wurtzite AlN in P63mc, Pt on Al's site, charge -2, spin 1/2, about C1 symmetry, nucleus: N with 4 Al at 1.88 to 1.91 Å, 3.21 Å from the atom with the most spin | DFT-HSE06 | ¹⁴N Fermi contact hyperfine constant: 6.80 MHz | dipolar hyperfine coupling T of ¹⁴N (A∥ = A_iso + 2T): 1.04 MHz | site spin magnetisation (Voronoi-cell integration): 0.022 electrons | PAW-sphere s spin population of the atom: 0.002 electrons | N_p↑ − N_p↓ in the atom's PAW sphere: 0.012 electrons
α-quartz SiO2(10-10) with 7.6 vicinal silanols per nm², reaction O-H* + AlMe3 → O-AlMe2* + CH4 (first ligand exchange), 1.31 nm² cell | r2SCAN+rVV10 (remark: this method missed its lab check on barriers) | E_a from the adsorbed state: 0.43 eV | TS energy vs. separated reactants: -0.72 eV | reverse activation barrier measured from the adsorbed final state: 2.25 eV
Mg diffusion along the coincidence interface of Cu(001) with TiN(001), matched at 13:9 surface cells, rotated by 33.7°, TiN strained by 1.5% and 1.5% | RPBE (remark: the same calculation in r2SCAN missed its lab check; an idealized interface) | Arrhenius activation energy for diffusion along [110], including any point-defect formation term: 1.15 eV | Arrhenius activation energy for diffusion along [-110], including any point-defect formation term: 1.15 eV | change in diffusion activation energy from bulk to boundary (direction of lowest activation energy): -0.40 eV | lowest grain-boundary diffusion activation energy relative to bulk, including the segregation energy: -1.00 eV
TaC in Fm-3m, freestanding 1.01-nm-diameter nanowire oriented along the [100] direction, 32 atoms per repeat, as Ta16C16 | DFT-r2SCAN | density of states at the Fermi level: 0.320 states/(eV atom)
ordered Hf0.5Zr0.5O2 in Pc, vacancy-tungsten pair (V_Hf–W_Hf), polar orthorhombic phase, Hf and Zr in alternate (001) planes, charge -3, spin 1/2, about C1 symmetry, nucleus: W with 7 O at 1.82 to 2.32 Å, part of the defect and with the most spin | r2SCAN on HSE06 geometries | site spin magnetisation (Voronoi-cell integration): 0.718 electrons
4H-SiC, substitutional oxygen impurity at the carbon site, 4H polytype, hexagonal (h) C site, charge +1, 1 unpaired electron | HSE06 (partly with r2SCAN force constants) + T-matrix (remark: not checked against measurements; the defect's scattering is probably a little low; a charged defect's resonance can depend on the cell's size; leaves out scattering by the defect's spin or reorientation; from a small supercell, whose images affect the defect strongly) | ν_res, lowest resonant scattering frequency of phonons, sharp or broad, from phase shifts: 6.4 THz
amorphous InGaZnO_x (In/Ga/Zn molar ratio 5/1/6), O atom (bonded to 1 In, 1 Ga and 2 Zn; 3.72 Å from the defect) at an O vacancy with one H 2.7 Å away (charge -1; as H on metal; the missing O was bonded to 2 In and 2 Zn; the metals nearest to the vacant site are In at 1.7 Å, Zn at 1.9 Å, In at 2.0 Å, Zn at 2.7 Å and Ga at 3.6 Å) | DFT-r2SCAN (remark: not checked against measurements; a learned potential made the glass; it may ionize in a larger cell; metals trap two of the electrons, and in HSE06 such forms are almost never as stable as charge +1; without the cell's charged background, about 0.2 eV higher per unit of positive charge; with the core hole its sign may differ) | O 1s binding energy shift without final-state effects, relative to the O average in the defect-free film: 0.19 eV | initial-state O 1s core-level binding energy shift relative to the same atom in the defect-free structure: 0.19 eV
gas-phase reaction LaCp2(OtBu) → LaCp2 + OtBu | a collision-limit estimate on ωB97M-V//PBE0-D3(BJ) (remark: not checked against measurements) | log10 of an upper bound on the high-pressure rate constant in s⁻¹ at 200 °C: -34.6 | log10 of an upper bound on the high-pressure rate constant in s⁻¹ at 300 °C: -25.1 | log10 of an upper bound on the high-pressure rate constant in s⁻¹ at 400 °C: -18.5
β-Si3N4, phosphorus interstitial, charge +2, 1 unpaired electron, no free-carrier scattering, 1e20 defects/cm³ | r2SCAN + T-matrix and Boltzmann transport (remark: this method missed its lab check on dopants that give free carriers; the defect's scattering is probably a little low; leaves out scattering by the defect's spin or reorientation; this method makes the pure crystal's conductivity far too high) | lattice thermal conductivity perpendicular to the c axis at room temperature: 77.5 W/m-K | lattice thermal conductivity along the c axis at room temperature: 153 W/m-K
adsorbed BF3 on β-Ga2O3(010) after fluorination to 2.9 terminal plus 8.7 bridging F per nm², coverage 0.73 per nm², intact | RPBE-D3//r2SCAN+rVV10 (remark: not checked against measurements; the surface is metastable, as it has a lower form) | adsorption energy (negative if bound): -0.53 eV
rutile TiO2, substitutional rhenium impurity at the titanium site, charge 0, spin 3/2, about D2h symmetry, nucleus: Ti with 6 O at 1.93 to 1.99 Å, 3.58 Å from the atom with the most spin, mean of 4 alike | PBEsol on HSE06 geometries (remark: not checked against measurements) | nuclear quadrupole coupling constant C_Q of ⁴⁷Ti: -16.8 MHz
p(2×2) asymmetric-dimer phase of clean Si0.5Ge0.5(100), Si atom (bonded to 2 H and 2 I) of intact adsorbed SiH2I2, coverage 0.82 per nm² | r2SCAN on r2SCAN+rVV10 geometries (remark: one random arrangement of the alloy; at best metastable, as a reacted form is lower; less sure, as electrons probably drifted into a level that the hole pulls down) | final-state Bader charge of Si, including the core-hole charge: 0.98 e | change in adsorbate Bader electron population from the ground state to the core-hole state (overestimates electron transfer): 0.39
single Au adatom on 2% biaxially tensile-strained freestanding monolayer 2H-WSe2 | r2SCAN+rVV10 | thermodynamically stable charge state with the Fermi level at mid-gap: 0.00 e
AlV2C in P63/mmc, substitutional manganese impurity at the carbon site | optB86b-vdW on r2SCAN geometries (remark: not checked against measurements) | defect formation energy of dissolved Mn, carbon chemical potential from diamond, Mn from its bulk: 4.77 eV
the reaction SiH2I2* → SiH2I* + I* on Ni/Si-terminated NiSi(111) precovered with 7.8 Ni per nm², 1.16 nm² cell | rev-vdW-DF2 (remark: this method missed its lab check on clean surfaces' barriers; the path may rise further; only an estimate, as no saddle converged; further bonds break past the saddle) | apparent activation energy relative to the gas-phase reactant: -3.69 eV
Al0.67Sc0.33N with dual cation substitution by Zn (2.08%) and Ti (2.08%) in the layered-hexagonal (h-BN-type) phase, layers held planar, stress-free, one quasi-random Al30Sc16TiZnN48 cell | HSE06 on r2SCAN+rVV10 geometries (remark: this method missed its lab check) | calculated bandgap (counting any defect levels): 2.71 eV
clean CoO(100) surface, reaction Co(CH3COO)2* + 2 H* (on O) → Co vacancy holding 2 H + Co(CH3COO)2(g) at a top Co atom (originally bonded to 5 O), 1.42 nm² cell | rev-vdW-DF2//r2SCAN+rVV10 (remark: not checked against measurements; a structure isn't fully relaxed; another spin state is close in energy; its electronic state is in doubt) | energy required for desorption of the etch product: 3.01 eV
Nb_Ge-doped rutile-type GeO2 (P42/mnm) at 2.08% Ge-site occupancy (7.5×10^20 cm^-3), periodic array of neutral dopants, at the undoped r2SCAN lattice | DFT-r2SCAN (remark: not checked against measurements) | mean normal strain (ε_xx + ε_yy + ε_zz)/3 on freeing the cell: 0.206 % | c-axis strain ε_c for an unconstrained cell: 0.337 % | basal-plane strain upon cell relaxation: 0.141 % | linear lattice strain per unit dopant concentration: 2.77 Å^3 | calculated ΔE_g from dopant-induced strain only: -0.095 eV
baddeleyite-type HfO2, vacancy-yttrium pair (V_O–Y_Hf), on the O site with 3 Hf neighbours at a mean 2.08 Å, net spin 0 μB at charge +1 and 1 μB at charge 0, in a metastable form at charge 0 | DD-r2SCAN (remark: such barriers missed their lab check, and real ones can be far lower) | classical electron trapping barrier from configuration-coordinate potential energy curves, defect charge +1 before capture: 0.18 eV | non-radiative electron-capture barrier by Marcus theory, starting from charge state +1: 0.15 eV
polar orthorhombic (Pca21) ZrO2 with Sc on 12.5% of the cation sites and compensating vacancies on 3.12% of the O sites, (001) film at +2% biaxial strain, one quasi-random Zr28Sc4O62 cell, uniform polarization reversal with oxygen crossing the cation planes, through Pbcm | r2SCAN+rVV10 (remark: the polar phase is strongly distorted) | average anion displacement relative to the cations: 0.822 Å | Z* of an anion averaged over its travel: -2.05 e
MoO2Cl adsorbed on Si-terminated Mo3Si(110) precovered with 8.9 O per nm², 1.35 nm² cell | rev-vdW-DF2 (remark: the surface itself rearranges; the layer rearranges into a higher form than its reference, and a lower one may exist; the layer has a lower arrangement that the search missed) | Bader charge on the adsorbate (net): -1.78 e | work function change upon adsorption, ΔΦ: 0.33 eV | wavenumber of the stiffest harmonic adsorbate mode: 662 1/cm
halite-structured AlN with a cation-site Mg occupancy of 18.8% and compensating nitrogen vacancies making up 6.25% of the N sublattice, stress-free, one quasi-random Al39Mg9N45 cell | DFT-r2SCAN (remark: the same calculation in r2SCAN+rVV10 missed its lab check) | total energy difference with respect to the wurtzite phase: 173.0 meV per formula unit
a-InGaZnO4 at a low density of 5.24 g/cm³, O atom (of those within 4 Å) whose 1s level changes most at an O vacancy (charge +2) | r2SCAN with a full core hole (remark: such values missed their lab check; a learned potential made the glass; some sites aren't minima in HSE06; most sites include a lasting rearrangement of the glass) | shift of the O K-edge absorption centroid relative to the same atom without the defect, mean over the 3 sites bonded to 2 In, 1 Ga and 1 Zn: -0.27 eV | shift of the intensity-weighted mean energy of the oxygen K-edge absorption from the same atom's defect-free value, averaged across the 4 sites where the absorber is bound to 2 In and 1 Zn: -0.17 eV | shift of the intensity-weighted mean energy of the oxygen K-edge absorption from the same atom's defect-free value, averaged across the 3 sites where the absorber is bound to 2 In and 2 Zn: -0.14 eV | shift of the O K-edge absorption centroid relative to the same atom without the defect, mean over the 5 sites bonded to 1 In, 1 Ga and 1 Zn: -0.17 eV
heavily titanium-doped GaN (P63mc, 2.78% of the gallium replaced, 1.2×10²¹ dopant atoms/cm³), periodic array of neutral dopants, at the undoped r2SCAN lattice, site symmetry m, no spin-orbit coupling | TASK on r2SCAN geometries (remark: not checked against measurements; another form is close in energy, and other methods may prefer it; dopant states pin the Fermi level, so the carrier count is an estimate) | mean energy of the second-lowest majority-spin titanium d level in the conduction band above the valence band maximum: 4.03 eV | E − E_V at the bottom of the second-lowest majority-spin Ti d conduction-band level: 3.98 eV | top of the second-lowest spin-majority Ti d sub-band lying in the conduction band relative to the valence band maximum: 4.07 eV | filling of the second-lowest majority-channel Ti d resonance in the conduction band: 0.0 % | share on Ti of the second-lowest majority-spin Ti d level in the conduction band: 84 %